Compound; Space group; Case; lab value; Theory; Remark; Result
rhombohedral GaAlAsSb; No. 160; +1% biaxial strain parallel to (0001); -; PET-OMat-S (machine-learned potential); -; "total energy per atom referenced to zero strain 1.851 meV per atom; half-trace of the in-plane stress tensor (compression negative) 1.070 GPa"
Au4N3Br3; C2; -; -; PBE; -; average distance from the Br site to the atoms in its nearest-neighbour shell 2.748 Å
monoclinic CuNi₂O₃; No. 12; -1.6% uniaxial strain parallel to [001]; -; PBEsol; -; magnetic moment per atom 0.06 Bohr magnetons per atom
rhombohedral Al₂O₃; No. 160; -; -; PBE; doubtful: it includes the strain energy of another functional's geometry; energy difference ΔE with respect to the R-3c phase 98.74 meV per atom
tetragonal Mg₂PdZn; No. 123; [110] axis strained by -3%, remaining dimensions unchanged; -; PBEsol; without LO-TO splitting; ω_max(Γ) 305 cm^-1
trigonal CsCu₃O₂; No. 164; -; -; SevenNet-l3i5 (machine-learned potential); -; minimum optical phonon frequency ω_min at the Γ point (imaginary modes negative) 34.26 cm^-1
MgMn; Pm-3m; -; -; r2SCAN; -; average volume per atom 17.7 Å^3/atom
orthorhombic Sb₂S₃; No. 62; -; formation enthalpy = -36 kcal/mol (298 K); BLYP+D3(BJ); doubtful: it includes the strain energy of another functional's geometry; enthalpy of formation -0.58 eV per atom
rhombohedral TiWCN; No. 160; P = 6 GPa; -; r2SCAN; -; (V − V0)/V0 -1.813 %
Pb2Mn2Te5; P-3m1; -; -; r²SCAN+rVV10; doubtful: it includes the strain energy of another functional's geometry; enthalpy of formation -0.40 eV per atom
rhombohedral Cd₅S₂SeTe₂; No. 160; -1.5% uniaxial strain parallel to [0001]; -; HSE06; -; calculated band gap 0.92 eV
WC-type WN; -; +1.6% biaxial strain parallel to (0001), zero out-of-plane strain; -; PBE+SOC; -; calculated band gap 0.00 eV